DFT results

According to PBEsol+D3(BJ)-ATM+SOC, InSb2Sn [P4/mmm, tetragonal] (-3% biaxial strain in (001), no Poisson relaxation) has a mean in-plane stress (negative in compression) of -6.716 GPa.
At the PBEsol level, AlB2-type chromium diboride [P6/mmm, hexagonal] (biaxially strained by -1.5% in the (0001) plane) (remark: doubtful) shows a mean in-plane stress (negative in compression) of -8.384 GPa.
According to PBEsol, CuNi2 [P-3m1, trigonal] (biaxially strained by -1.5% in the (0001) plane) has a mean in-plane stress (negative in compression) of -7.084 GPa.
According to r²SCAN, indium bismuthide (InBi) [P4/nmm, tetragonal] (biaxially strained by +2.4% in the (110) plane) has a mean in-plane stress (negative in compression) of 0.927 GPa.
According to r²SCAN, CuP4Pd3Sr2 [P-4m2, tetragonal] (biaxially strained by +3% in the (001) plane) has a mean in-plane stress (negative in compression) of 3.809 GPa.
According to PBEsol, CoCuPt4Ru2 [P4/mmm, tetragonal] (biaxially strained by -0.5% in the (001) plane) has a mean in-plane stress (negative in compression) of -2.039 GPa.
According to r²SCAN, Ca2NiAu3Ga4 [P-4m2] (+3.6% biaxial strain in the (100) plane) has a mean in-plane stress (negative in compression) of 3.087 GPa.
At the r²SCAN level, Na2CuSbS4 [Amm2] (+3% biaxial strain in the (001) plane, other dimensions held) shows a mean in-plane stress (negative in compression) of 2.127 GPa.